Calculated properties

Calculations on the aqueous equilibrium [Ti(C2H4NO2)2(OH)2] ⇌ [TiO(C2H4NO2)2(OH)]⁻ + H⁺ (ligand, in any protonation state: glycinate) with PBE0-D3(BJ)/SMD//B3LYP-D4 with 12 explicit outer waters (remark: the same calculation in ωB97M-V/SMD missed its lab check; the method's mean absolute error on like measurements is 2.2 log units) yield a negative base-10 logarithm of the acid dissociation constant at 25 °C of 3.8.
With r²SCAN-D4/SMD//B3LYP-D4 with no outer waters and a literature proton hydration energy, we obtain for the loss of H⁺ from [Sc(C6H6O7)(H2O)4]⁺ to give [Sc(C6H5O7)(H2O)4] in water (ligand, in any protonation state: citrate) (remark: the same calculation in ωB97M-V/SMD missed its lab check; the method's mean absolute error on like measurements is 4.0 log units) a negative base-10 logarithm of the acid dissociation constant at 25 °C of 0.4.